{"formula": "In-Zn-O in the amorphous phase (In:Zn at. ratio 5:1)", "case": "O atom (neighbours In at 2.04 Å (which has 5 O), In at 2.08 Å (5 O), In at 2.20 Å (6 O)), defect-free, melt-quenched sample 5, broadened by 1 eV, energy scale aligned to the experimental peak of ZnO", "xc": "r2SCAN with a full core hole", "remark": "such values missed their lab check; a learned potential made the glass", "peak energy of the O K-edge absorption (5th of 5 peaks) [eV]": 547.0}
{"formula": "In-Zn-O in the amorphous phase (In:Zn at. ratio 1:1)", "case": "O atom (neighbours Zn at 1.93 Å (which has 3 O), In at 2.19 Å (6 O), In at 2.20 Å (6 O), In at 2.32 Å (5 O); 2.56 Å from the defect) at an O vacancy (charge +2; the missing O was bonded to 2 In and 2 Zn; nearest metals Zn at 2.4 Å, In at 2.5 Å, Zn at 2.7 Å, In at 2.8 Å and Zn at 2.9 Å), smeared by 1 eV, energy axis anchored to the peak position measured for ZnO", "xc": "r2SCAN with a full core hole", "remark": "such values missed their lab check; a learned potential made the glass", "peak energy of the O K-edge absorption (5th of 6 peaks) [eV]": 544.6, "peak energy of the O K-edge absorption (6th of 6 peaks) [eV]": 546.6}
{"formula": "Ga-Zn-O in the amorphous phase (Ga:Zn at. ratio 5:1)", "case": "O atom (neighbours Ga at 1.94 Å (which has 3 O), Zn at 2.01 Å (4 O), Ga at 2.03 Å (4 O), Ga at 2.05 Å (5 O); 2.3 Å from the defect) at an O vacancy (charge 0; the missing O was bonded to 3 Ga; nearest metals Ga at 1.5 Å, Ga at 1.6 Å, Ga at 2.1 Å, Ga at 3.6 Å and Ga at 3.7 Å), smeared by 1 eV, energy axis anchored to the peak position measured for ZnO", "xc": "LAK with a full core hole on r2SCAN geometries", "remark": "such values missed their lab check; a learned potential made the glass", "peak energy of the O K-edge absorption (5th of 5 peaks) [eV]": 545.5}
{"formula": "In-Ga-O in the amorphous phase (In:Ga at. ratio 1:2)", "case": "O atom (neighbours Ga at 1.86 Å (which has 5 O), In at 2.09 Å (5 O), In at 2.10 Å (5 O)), defect-free, melt-quenched sample 3, broadened by 1 eV, energy scale aligned to the experimental peak of ZnO", "xc": "LAK with a full core hole on r2SCAN geometries", "remark": "such values missed their lab check; a learned potential made the glass", "peak energy of the O K-edge absorption (5th of 5 peaks) [eV]": 546.5}
{"formula": "InGaZnO4 in a low-density amorphous state at 5.53 g/cm³", "case": "O atom (neighbours Ga at 1.91 Å (which has 5 O), Zn at 2.01 Å (4 O), Zn at 2.03 Å (4 O), Zn at 2.19 Å (5 O)), defect-free, melt-quenched sample 5, broadened by 1 eV, energy scale aligned to the experimental peak of ZnO", "xc": "r2SCAN with half a core hole", "remark": "such values missed their lab check; a learned potential made the glass", "peak energy of the O K-edge absorption (5th of 5 peaks) [eV]": 547.1}
{"formula": "Ga-Zn-O in the amorphous phase (Ga:Zn at. ratio 1:5)", "case": "O atom (neighbours Zn at 1.91 Å (which has 4 O), Zn at 1.92 Å (4 O), Zn at 1.99 Å (5 O), Zn at 2.05 Å (4 O)), defect-free, melt-quenched sample 6, broadened by 1 eV, energy scale aligned to the experimental peak of ZnO", "xc": "LAK with a full core hole on r2SCAN geometries", "remark": "such values missed their lab check; a learned potential made the glass", "peak energy of the O K-edge absorption (5th of 5 peaks) [eV]": 547.4}